formula  symmetry  system  theory  remark  result
amorphous In-Ga oxide (In:Ga = 1:2)  -  O atom (bonded to 1 In and 2 Ga; 3.34 Å from the defect) at an O vacancy (charge +2; the missing O was bonded to 1 In and 2 Ga; nearest metals Ga at 1.7 Å, Ga at 2.0 Å, In at 2.5 Å, Ga at 3.0 Å and Ga at 3.0 Å)  r2SCAN meta-GGA  such values missed their lab check; a learned potential made the glass  ¹⁷O quadrupolar coupling constant C_Q 6.27 MHz; asymmetry parameter η of the electric field gradient tensor 0.46
cubic BAs  F-43m  (111)[11-2] shear test under a steady hydrostatic tensile preload of 2 GPa, otherwise free to deform, stress and strain zeroed after preloading  r2SCAN meta-GGA  -  true (Cauchy) shear stress when sheared by 21% 17.1 GPa; true (Cauchy) shear stress when sheared by 24.5% 18.2 GPa; true (Cauchy) shear stress when sheared by 28% 19.2 GPa; true (Cauchy) shear stress when sheared by 31.5% 19.8 GPa; true (Cauchy) shear stress when sheared by 35% 20.4 GPa; true (Cauchy) shear stress when sheared by 38.5% 20.6 GPa